Simulation summary

gaseous Ge(SH)2, name: bis(sulfanyl)germanium by ωB97M-V//ωB97X-D3(BJ) → S 3p contribution to the orbital from which the electron is removed in vertical ionisation 44 %, Ge 4p contribution to the orbital from which the electron is removed in vertical ionisation 29 %, Ge 4s contribution to the orbital from which the electron is removed in vertical ionisation 23 %, RMS radius of the vertically ionized orbital 2.1 Å
gaseous SnMe3(SMe), name: (methanethiolato)trimethyltin by ωB97M-V//ωB97X-D3(BJ) → S 3p contribution to the orbital from which the electron is removed in vertical ionisation 85 %, C 2p contribution to the orbital from which the electron is removed in vertical ionisation 8 %, H 1s contribution to the orbital from which the electron is removed in vertical ionisation 5 %, RMS radius of the vertically ionized orbital 1.7 Å
gaseous SbCl2(SMe), name: dichloro(methanethiolato)antimony by ωB97M-V//ωB97X-D3(BJ) → S 3p contribution to the orbital from which the electron is removed in vertical ionisation 86 %, Cl 3p contribution to the orbital from which the electron is removed in vertical ionisation 5 %, H 1s contribution to the orbital from which the electron is removed in vertical ionisation 5 %, RMS radius of the vertically ionized orbital 1.6 Å
gaseous Zn(SH)2, name: bis(sulfanyl)zinc by ωB97M-V//ωB97X-D3(BJ) → S 3p contribution to the orbital from which the electron is removed in vertical ionisation 97 %, RMS radius of the vertically ionized orbital 1.4 Å